Simulation summary

At the r²SCAN+rVV10 level, the etch step *MoF3 + *F → MoF4(g) (the Mo is an adatom, and takes F from the terrace) on Mo(110) with a terrace F density of 3.6 per nm² (surface area of 1.12 nm² per cell) (remark: not checked against measurements; the open-shell product is less sure) shows an overall barrier height with desorption, max(Ej − Ei) for state j after state i of 4.39 eV.

At the HSE06-D3(BJ)//r²SCAN+rVV10 level, the reaction O-H* + O-Co(C5H5)* → (O)2Co* + CpH (later ligand exchange; following O-H* + CoCp2 → O-Co(C5H5)* + CpH; the grafted Co is bonded to one O and one OH of the surface) on amorphous SiO2 with 4.1 OH per nm² (1.45 nm² cell) (remark: not checked against measurements; one patch of a glass that a learned potential made) shows a ΔE_rxn (separated products) of 1.47 eV, a reaction energy with products still adsorbed of 0.30 eV and an energy needed to release the adsorbed product into the gas phase of 1.16 eV.

According to HSE06, an Y-site vacancy adjacent to H in an interstitial position in cubic Y₂O₃ (Ia-3) (lowest-energy configuration for each charge state) (remark: not checked against measurements) has a min eig(Pij), elastic dipole tensor, q = -2, EF − E_VBM = 0 (positive for expansion) of 2.6 eV, an intermediate principal value of the elastic dipole tensor (positive = expansive) for charge state -2, Fermi level at the VBM of 8.8 eV and a highest principal component of the elastic dipole tensor, P_max (charge state -2, Fermi level at the valence band maximum, positive for expansion of the host) of 9.2 eV.

According to rev-vdW-DF2//r²SCAN+rVV10, the reaction N-H* + hexyne → N-(hexyne·H)* (hexyne = 3-hexyne) on amorphous Si₃N₄ with surface densities of 4.3 NH₂ and 4.3 NH per nm² (A = 1.16 nm² per cell) (remark: not checked against measurements; its edge-sharing tetrahedra may be unusually reactive; one patch of a glass that a learned potential made; the slab has a lower form) has a reaction energy from the separated reactants to the adsorbed products of -1.48 eV.

At the ωB97M-V//ωB97X-D3(BJ) level, gaseous ZnMe(NEtMe) (name: (ethylmethylamido)(methyl)zinc) (remark: not checked against measurements) shows a vertical ionization energy of 7.46 eV and an ionization energy (adiabatic) of 7.25 eV.

According to HSE06-D3(BJ)//r²SCAN+rVV10, the ligand transfer F* + Zn(C2H5)2 → C2H5* + ZnF(C2H5), which hands C2H5 to a top Hf atom (originally bonded to 5 F and 3 O) on F-terminated m-HfO₂(-111) (18.3 F nm⁻²) (surface area of 1.31 nm² per cell) (remark: not checked against measurements; the starting site has a lower form; the surface is metastable, as it has a lower form) has an initial-state adsorption energy E_ads (negative values indicate binding) of -0.65 eV, a ΔEr from isolated reactants to desorbed products of 0.95 eV, a reaction energy from the separated reactants to the adsorbed products, before desorption of -0.72 eV and an energy of the desorbed gaseous product relative to its adsorbed state of 1.67 eV.

According to r²SCAN, interstitial H in amorphous InGaZnO4 of low density (5.24 g/cm³) (charge -1, with H bonded to In at 1.73 Å, and 2.70 Å from the nearest O) (remark: a learned potential made the glass; this method's wavenumbers just missed their lab check) has a highest-frequency H vibrational mode (harmonic) of 1754 cm-1 and a q_Bader(H) of -0.33 e.

At the r²SCAN+rVV10 level, the etch step (*Si)3SiH + H2O(g) + NH3(g) → (*Si)3Si(OH) + H2(g) + NH3(g) (H2O replacing H, with NH3 as the proton's relay) on H-terminated Si(111) with one H per top-layer Si atom (surface area of 1.15 nm² per cell) (remark: the saddle covers only part of the step) shows a lower limit of the imaginary vibrational frequency at the transition state of 361 cm-1.

At the r²SCAN on r²SCAN+rVV10 geometries level, a vacuum-separated Hf₀.₅Zr₀.₅O₂ (001) slab containing 7 cation planes and constructed from the tetragonal structure (space group P42/nmc) (Miller indices referred to a 3.6 × 3.6 × 5.2 Å cell, alternating Hf and Zr planes, clean surface) (remark: not checked against measurements) shows an E_surf (mean of both faces) of 1.4 J/m2, an energy above the bulk monoclinic (P21/c) polymorph of 439.7 meV per cation, a polymorph energy of the bulk from which the slab was cut, measured from the monoclinic (P21/c) bulk of 113.7 meV per cation and an absolute vacuum-level difference between the two surfaces of 0.01 eV.

At the r²SCAN+rVV10 level, the reaction SiCl4(g) → SiCl3* + Cl* (dissociative adsorption; SiCl3 goes to the C atom and Cl to the Si atom) at an atom of a step's edge and a top atom bonded to it (bare Si and bare C) on otherwise H-covered 4H-SiC(000-1) with bilayer steps (2.62 nm² cell) shows a zero-point vibrational energy (ZPVE) correction to the barrier height, measured from the adsorbed state of 0.00 eV, a zero-point vibrational energy (ZPVE) correction to the TS energy, relative to the separated reactants of 0.02 eV, a ZPE(adsorbed state before reaction) − ZPE(separated reactants) of 0.02 eV and a ΔE_ZPE of the product state, referenced to the separated reactants of 0.05 eV.

According to HSE06, O2 on S's site in free-standing monolayer 1T-HfS2 (remark: a charge is only barely stable) has a thermodynamically stable charge state with the Fermi level at mid-gap of 0.00 e, an upper limit of the stable charge-state range of 2 e and a most negative stable charge state of -2 e.

At the r²SCAN level, the intrinsic stacking fault on the (111) plane of an fcc Ag₀.₇₅Au₀.₂₅ random solid solution (segregation not included) (remark: this method missed its lab check) shows a specific fault energy of 21.7 mJ/m².

At the r²SCAN level, Rh substituting for Ru in amorphous Ru₇₂B₂₈ (arithmetic mean over sites) (remark: not checked against measurements; a learned potential made the glass; sites were chosen for an easy hop of the host's atom) shows a binding energy to a neighboring Ru vacancy (positive = attractive) of 0.11 eV and a migration energy for exchange with a neighbouring Ru vacancy of 0.59 eV.

According to r²SCAN, the bcc W(110) / 3 atomic planes of N-terminated rock-salt TiN(111) / fcc Cu(111) junction (bottom-up layer order, 10:9:12 surface meshes in the common cell, largest strain 2.2%, in-plane misorientation of close-packed rows 0° between layers 1 and 2 and 29° between layers 2 and 3) (remark: an idealized interface) has a d_int (lower W to TiN) of 1.28 Å, a d_min(W-N) between the bottom W and the TiN of 2.06 Å and a d_min(W-Ti) between the bottom W and the TiN of 2.95 Å.

According to RPBE//rev-vdW-DF2, the reaction CH2CH2CH2C* → CHCH2CH2C* + H* on Ir(111) (remark: not checked against measurements) has a reaction energy relative to isolated adsorbed species, without coadsorbate interactions of 0.15 eV.

According to harmonic transition-state theory on RPBE//rev-vdW-DF2, splitting of chemisorbed SiH₃F into adsorbed SiH₃ and a fluorine adatom on Si-terminated CoSi₂(111) has a log10 of the forward rate constant in s⁻¹ at 200 °C of 1.6, a log10 of the forward rate constant in s⁻¹ at 300 °C of 3.4, a log10 of the forward rate constant in s⁻¹ at 400 °C of 4.7, a log10 kb (s⁻¹ per site, unit coverages) at 300 °C of 0.8 and a log10 of the reactive sticking probability at 300 °C of -12.4.

According to ωB97X-D3(BJ), the transition state for the gas-phase abstraction reaction InCl₃ + SiH₃ → InCl₂ + SiH₃Cl (on the doublet potential energy surface) has a modulus of the imaginary frequency ω‡ of 178 cm-1, a d(In–Si) of the additional bond between the reactants of 2.74 Å, a Mayer bond order of the additional In–Si bond between the two reactants of 0.52, a Σq_Hirshfeld (atoms of reactant 1) of -0.10 e and a net spin population on the first reactant fragment of 0.64.

At the r²SCAN level, a freestanding NW (wire axis ∥ [100], D = 1.09 nm) of NiSi (Pnma) (wire stoichiometry Ni₂₀Si₂₀, 40 atoms in the 1D unit cell) (remark: partly reconstructed from the ideal cut) shows a mean change in bond length after relaxation, relative to the as-cut structure of -0.9 % and a largest center-to-center distance between atoms across the nanowire of 10.1 Å.

According to ωB97M-V//ωB97X-D3(BJ), the reaction TaF₂(NH₂)⁺(g) → TaF₂⁺(g) + NH₂(g) (remark: not checked against measurements) has a D(0 K) of 5.43 eV.

At the r²SCAN level, an In atom (with a share of the trapped electrons; neighbours O at 2.21, 2.21 and 2.26 Å; nearest metal In at 3.15 Å; 3.88 Å from the defect) at interstitial H (charge -1; as a hydroxyl; nearest metals In at 2.6 Å, In at 2.6 Å, In at 2.8 Å, Zn at 3.1 Å and In at 3.2 Å) in amorphous In-Ga-Zn-O (In:Ga:Zn = 2:2:1) (remark: a learned potential made the glass; metals trap two of the electrons, and in HSE06 such forms are almost never as stable as charge +1; includes a lasting rearrangement of the glass) shows an excess s-electron population in the atomic sphere over that of the same atom in the absence of the defect of 0.20.

At the r²SCAN-D4/SMD//B3LYP-D4 level, the aqueous cleavage of the Si-O bond of Si(OH)3-OSO2OH (a cluster model of SiO2 in sulfuric acid) by acid hydrolysis with H3O⁺ (1 M etchant, 3 more waters treated explicitly, associative channel) (remark: this method missed its lab check; the change with temperature is unreliable; probably too high, as the hydronium must stay beside the bond) shows a log10 of the pseudo-first-order Eyring rate constant per bond in s⁻¹ at 80 °C and 1 mol/L etchant of 7.2 and a log10 of the pseudo-first-order Eyring rate constant per bond in s⁻¹ at 160 °C and 1 mol/L etchant of 6.2.

At the ωB97X-D3(BJ) level, gaseous AsOF (name: fluorooxoarsenic) shows a Hirshfeld charge on As of 0.56 e, a Hirshfeld charge on O of -0.35 e and a Hirshfeld charge on F of -0.21 e.

At the r²SCAN + T-matrix and Boltzmann transport level, interstitial Na in diamond-cubic Ge (Fd-3m) (charge +1, no free-carrier scattering, 1e20 defects/cm³) (remark: this method missed its lab check on dopants that give free carriers) shows an average inverse phonon lifetime due to defects at 0.5 THz of 0.0069 ns⁻¹, an average inverse phonon lifetime due to defects at 1 THz of 0.13 ns⁻¹, an average inverse phonon lifetime due to defects at 1.5 THz of 0.99 ns⁻¹, an average inverse phonon lifetime due to defects at 2 THz of 14 ns⁻¹, an average inverse phonon lifetime due to defects at 3 THz of 63 ns⁻¹ and an average inverse phonon lifetime due to defects at 4 THz of 34 ns⁻¹.

At the RPA@PBEsol//r²SCAN+rVV10 level, HF adsorbed on hydroxylated bixbyite In2O3(111), with 3.4 bridging OH per nm² (coverage 0.56 per nm², intact) (remark: not checked against measurements; at best metastable, as a reacted form is lower in r2SCAN+rVV10) shows a ΔE_ads (negative means binding) of -0.76 eV.